formula, space group, case, functional, remark, ΔE_sub [eV]
Ti3Pt2Ga, P4/mmm, "Ge substituting for Ga, 1 in 4", DFT-PBEsol, -, -0.14
RhNiP, P31m, "Se_P defect (3-fold site), on 1 of 9 sublattice sites", DFT-r2SCAN, -, 1.47
RbK2Cu3As2, R-3m, "Sn_As defect, on 1 of 8 sublattice sites", WC, doubtful: it includes the strain energy of another functional's geometry, 1.95
In8N3As5, Pmm2, "Si_As defect (site 1 of 3), on 1 of 10 sublattice sites", DFT-HSE06, doubtful: it includes the strain energy of another functional's geometry, 1.79
In2Al5P2As5, R3m, "Si_As defect (site 1 of 5), on 1 of 20 sublattice sites", r2SCAN+D3(BJ), -, 2.36
Ga6TeSe2S3, P3m1, "Zn substituting for Ga (site 3 of 6), 1 in 18", DFT (LDA), doubtful: it includes the strain energy of another functional's geometry, 0.49
Y3Cu3Sb4, I-43d, "P_Sb defect, on 1 of 16 sublattice sites", MACE-MPA-0 (machine-learned potential), -, 0.10
thortveitite (scandium disilicate), -, "Ta_Sc defect, on 1 of 6 sublattice sites", DFT-PBEsol, -, 5.55
Y5SnS4, I4/m, "Br substituting for S, 1 in 12", optB88-vdW, doubtful: it includes the strain energy of another functional's geometry, 1.83
Sr2CoNbO6, Fm-3m, "As_O defect, on 1 of 24 sublattice sites", r2SCAN+rVV10, doubtful: it includes the strain energy of another functional's geometry, 8.21
In2GeSiO7, Cm, "Pb_In defect, on 1 of 6 sublattice sites", DFT-PBEsol, -, 2.15
VMnAl2, P4/mmm, "Ni_Mn defect, on 1 of 8 sublattice sites", MACE-MPA-0 (machine-learned potential), -, -0.30
LiLa2AuO2Te2, P-4m2, "S_O defect (site 2 of 2), on 1 of 8 sublattice sites", SevenNet-l3i5 (machine-learned potential), -, 3.34
Sc5SeS4, R-3m, "Te substituting for Se, 1 in 4", PET-MAD-S 1.6 (machine-learned potential), -, 1.31
Pu2Ir, P31m, "Cu substituting for Ir (site 2 of 2), 1 in 9", DFT-PBEsol, -, 1.53
InGa4Sb5, I-4, "Pb_Ga defect, on 1 of 12 sublattice sites", PET-MAD-S 1.6 (machine-learned potential), -, 0.97